Calculated properties

compound; theory; remark; result
HfSi/Si(001) metal-semiconductor junction, with interfacial Ga; r²SCAN with HSE06 band edges; this method failed its lab check; "n-type SBH 0.51 eV; p-type SBH 0.60 eV"
Fm-3m Au(100) on Fddd Sc2S3(001); r²SCAN+rVV10 with HSE06 band edges; this method failed a lab check: a barrier's change between two metals on one substrate; "n-type SBH 0.32 eV; p-type SBH 1.61 eV"
Re₂P/3C-SiC(001) metal-semiconductor junction; r²SCAN with HSE06 band edges; this method failed its lab check; "n-type SBH 0.37 eV; p-type SBH 1.85 eV"
CaZn₂As₂(101̄1) contacted by NbRu(111); r²SCAN+rVV10 with HSE06 band edges; this method failed a lab check: a barrier's change between two metals on one substrate; "n-type SBH 0.87 eV; p-type SBH 0.35 eV"
RbHgF₃(110) contacted by Be(0001); r²SCAN+rVV10 with HSE06 band edges; this method failed a lab check: a barrier's change between two metals on one substrate; "n-type SBH 0.10 eV; p-type SBH 2.13 eV"
PdCu/AlAs(001) metal-semiconductor junction; r²SCAN with HSE06 band edges; this method failed its lab check; "n-type SBH 0.92 eV; p-type SBH 1.08 eV"
InGaSb₂(001) [zincblende (100)] contacted by Pt(100); r²SCAN+rVV10 with HSE06 band edges; this method failed a lab check: a barrier's change between two metals on one substrate; "n-type SBH 0.16 eV; p-type SBH -0.05 eV"
AlInAs₂(100) [zincblende (110)] contacted by Ti₃Al(202̄1); r²SCAN+rVV10 with HSE06 band edges; this method failed a lab check: a barrier's change between two metals on one substrate; "n-type SBH 0.36 eV; p-type SBH 1.03 eV"
Ag₂SeO₄(001) contacted by Ta₂GaC(0001); r²SCAN+rVV10 with HSE06 band edges; this method failed a lab check: a barrier's change between two metals on one substrate; "n-type SBH 0.29 eV; p-type SBH 1.74 eV"
Ag(111)/1L-ZrS₂ contact; r²SCAN+rVV10 with HSE06 band edges; this method failed a lab check: a barrier's change between two contacts, against spectra; "n-type SBH 0.291 eV; p-type SBH 1.696 eV"
Rh(001) on HfO2(100) (polar orthorhombic hafnia structure); r²SCAN+rVV10 with HSE06 band edges; -; n-type SBH 2.49 eV
Er/AlAs(110) metal-semiconductor junction; r²SCAN with HSE06 band edges; "this method failed a lab check: a barrier's change between two contacts on one III–V crystal; this method failed a lab check: a barrier's change between two nitrides or other such compounds on Si or Ge; 4f levels left out"; "n-type SBH 0.43 eV; p-type SBH 1.57 eV"
Y₃Si₅/Si(110) metal-semiconductor junction, with interfacial W; r²SCAN with HSE06 band edges; this method failed its lab check; "n-type SBH 0.73 eV; p-type SBH 0.39 eV"
amorphous Hf0.9Er0.1O1.95 on 4H-SiC; r²SCAN with hybrid band edges; "a learned potential made the glass; this method failed a lab check: barrier for electrons; 4f levels left out"; conduction band offset (Hf₀.₉Er₀.₁O₁.₉₅ relative to 4H-SiC) 0.835 eV
NiSi/Si(111) metal-semiconductor junction, with interfacial S; r²SCAN with HSE06 band edges; this method failed its lab check; "n-type SBH 0.52 eV; p-type SBH 0.60 eV"
Mo on c-BN(001); r²SCAN with HSE06 band edges; this method failed its lab check; "n-type SBH 3.36 eV; p-type SBH 2.43 eV"